DFT results

gas-phase dissociative ionization e⁻ + cyclohexanone → C6H9O⁺ (SMILES O=C1[CH]CCCC1) (rearranged) + H + 2 e⁻ | r2SCAN-D4//ωB97X-D3(BJ) | 0 K thermochemical threshold energy: 10.99 eV
gas-phase dissociative electron attachment e⁻ + SnMeCl2 → SnMeCl⁻ + Cl | B2GP-PLYP-D3(BJ)//ωB97X-D3(BJ) (remark: not checked against measurements) | 0 K thermochemical threshold energy: 1.29 eV
gas-phase electron-impact dissociative ionization AsH2(SH) + e⁻ → H⁺ + AsH(SH) + 2e⁻ | B2GP-PLYP-D3(BJ)//ωB97X-D3(BJ) (remark: not checked against measurements) | 0 K thermochemical threshold energy: 16.36 eV
gas-phase dissociative electron attachment e⁻ + 2-C4F8 → CF3CFCCF3⁻ + F, parent molecule: (E)-octafluoro-2-butene | r2SCAN-D4//ωB97X-D3(BJ) (remark: not checked against measurements) | 0 K thermochemical threshold energy: 1.81 eV
gas-phase dissociative ionization e⁻ + RuCpMe(CO)2 → RuCp(CO)2 + CH3⁺ + 2 e⁻ | ωB97M-V//ωB97X-D3(BJ) (remark: not checked against measurements) | 0 K thermochemical threshold energy: 12.07 eV
the gas-phase dissociative electron attachment e⁻ + SiMe2(OEt) → SiMe(OEt) + CH3⁻ | ωB97M-V//ωB97X-D3(BJ) (remark: not checked against measurements) | 0 K thermochemical threshold energy: 2.02 eV
the gas-phase dissociative electron attachment e⁻ + MoO2(NEtMe) → MoO(NEtMe)⁻ + O | PBE0-D3(BJ)//ωB97X-D3(BJ) (remark: not checked against measurements) | 0 K thermochemical threshold energy: 5.80 eV
gas-phase dissociative ionization e⁻ + ZnMe(OPh) → Zn(OPh) + CH3⁺ + 2 e⁻ | ωB97M-V//ωB97X-D3(BJ) (remark: not checked against measurements) | 0 K thermochemical threshold energy: 13.01 eV
gas-phase dissociative electron attachment e⁻ + CoCp(CO)2 → Co(CO)2 + Cp⁻ | B2GP-PLYP-D3(BJ)//ωB97X-D3(BJ) (remark: not checked against measurements; spin-contaminated) | 0 K thermochemical threshold energy: 1.99 eV
dissociative electron attachment to gas-phase Cu(NH2)2 forming NH2⁻ and Cu(NH2) | r2SCAN-D4//ωB97X-D3(BJ) (remark: not checked against measurements; the double hybrid and the other functionals disagree) | 0 K thermochemical threshold energy: 2.59 eV
reaction IrOCl(g) + e⁻ → IrCl⁻(g) + O(g) | B2GP-PLYP-D3(BJ)//ωB97X-D3(BJ) (remark: not checked against measurements; a ground state's spin is unsure) | 0 K thermochemical threshold energy: 3.72 eV
gas-phase electron-impact dissociative ionization e + SnCl2Br2 → SnClBr2⁺ + Cl + 2e | ωB97M-V//ωB97X-D3(BJ) (remark: not checked against measurements) | 0 K thermochemical threshold energy: 11.89 eV
gas-phase dissociative electron attachment e⁻ + BH2(vinyl) → BH(vinyl) + H⁻ | ωB97M-V//ωB97X-D3(BJ) (remark: not checked against measurements) | 0 K thermochemical threshold energy: 3.60 eV
electron ionization of gaseous MoCl3(NH2) with neutral loss of MoCl3 to leave NH2⁺ and 2 free electrons | ωB97M-V//ωB97X-D3(BJ) (remark: not checked against measurements) | 0 K thermochemical threshold energy: 14.12 eV
gas-phase ion-pair formation e⁻ + PH2Me → PHMe⁺ + H⁻ + e⁻ | B2GP-PLYP-D3(BJ)//ωB97X-D3(BJ) (remark: not checked against measurements) | 0 K thermochemical threshold energy: 11.51 eV
gas-phase dissociative ionization e⁻ + SnEtCl3 → SnCl3⁺ + C2H5 + 2 e⁻ | PBE0-D3(BJ)//ωB97X-D3(BJ) (remark: not checked against measurements) | 0 K thermochemical threshold energy: 11.35 eV